With ensemble Monte Carlo (on r²SCAN's valleys corrected by HSE06), we obtain for Cd3ZnS4 in P6_3mc, No. 186 an electron v_avg from x = 0 to 50 nm under an applied field of 100 kV/cm of 2.43 10⁷ cm/s and a drift velocity of electrons in an electric field of 100 kV/cm of 1.55 10⁷ cm/s.

Calculations on AgHgCdInS4 in I-4 (bands: hse06, direction: fastest, kelvin: 300, field: 100, length: 50) with ensemble Monte Carlo (on r²SCAN's valleys corrected by HSE06) yield an electron v_avg from x = 0 to 50 nm under an applied field of 100 kV/cm of 3.09 10⁷ cm/s and an electron mobility parallel to the electric field (Monte Carlo) of 720 cm² V⁻¹ s⁻¹.

Calculations on orthorhombic AgInS2 (bands: hse06, direction: fastest, kelvin: 300, field: 100, length: 50) with ensemble Monte Carlo (on r²SCAN's valleys corrected by HSE06) yield an electron v_avg from x = 0 to 50 nm under an applied field of 100 kV/cm of 2.97 10⁷ cm/s and an electron mobility parallel to the electric field (Monte Carlo) of 810 cm² V⁻¹ s⁻¹.

With ensemble Monte Carlo (on r²SCAN's valleys corrected by HSE06), we obtain for MgHg2CdS4 in I-42m, No. 121 an electron v_avg from x = 0 to 50 nm under an applied field of 100 kV/cm of 2.38 10⁷ cm/s and a drift velocity of electrons in an electric field of 100 kV/cm of 1.53 10⁷ cm/s.